Calculated properties

| formula | space group | case | functional | result |
|---|---|---|---|---|
| Si | - | substitutional arsenic impurity next to a substitutional nitrogen impurity, C3v-symmetric defect, net charge 0 | PBEsol at r2SCAN's lattice | mean distance from N to 3 Si neighbours (for the defect's N, 64-site cell, one k-point) 1.837 Å |
| 4H-SiC | P63mc | As on Si's site next to N on C's site, 4H polytype, charge 0, Cs symmetry | r2SCAN meta-GGA | mean distance from N to 3 Si neighbours (for the defect's N) 1.755 Å; net spin moment 0 μB |